Calculated properties

compound & space group & case & method & result & lab value \\
\hline
Cu$_3$Mg$_8$SbO$_{12}$ & #162 & - & r2SCAN & V/N 11.9 Å^3/atom & - \\
Cu$_{12}$Ga$_3$Al & #229 & - & r2SCAN & mass density 8.55 g cm⁻³; energy above the convex hull of competing phases 11 meV per atom; atomisation energy per atom 3.80 eV/atom; density of states at the Fermi energy 0.29 per eV per atom & - \\
MgSn5Si4Se12 & P312 & - & HSE06 & calculated band gap 0.52 eV & - \\
Rb$_5$Ti$_4$O$_6$F$_9$ & #164 & - & HSE06 & calculated minimum direct band gap 4.41 eV; bandgap calculated with spin–orbit coupling (SOC) 4.40 eV; mass density 4.29 g cm⁻³; energy above the convex hull of competing phases 50 meV per atom & - \\
BeWO4 & I-4 & - & r²SCAN+rVV10 & formation enthalpy -2.47 eV/atom & - \\
barium metatantalate & #162 & - & HSE06 & calculated minimum direct band gap 6.13 eV & BaTa2O6 (tetragonal, P4/mbm): band gap 3.8 eV \\
CaLaGaHfO$_6$ & #7 & (11$\bar{2}$)-oriented surface & r2SCAN & surface energy 1.36 J m-2 & - \\
Lu$_3$Ru$_4$Ge$_{13}$ & #223 & (211)-oriented surface & PBEsol & surface energy 1.41 J m-2 & - \\
PtTe2 & P-3m1 & (0001) surface & RPBE & hydrogen adsorption energy calculated with the RPBE functional 1.02 eV & - \\
hafnium silicon selenide & #129 & - & r2SCAN & formation enthalpy -1.10 eV/atom & - \\
Fe2O3 & Imma & - & r²SCAN+U & mass density 4.82 g cm⁻³; energy above the convex hull of competing phases 38 meV per atom & Fe2O3 (hematite, R-3c): density 5200 kg/m³ (293 K) \\
WTeF$_4$ & #107 & - & r²SCAN+rVV10 & formation enthalpy -2.13 eV/atom & - \\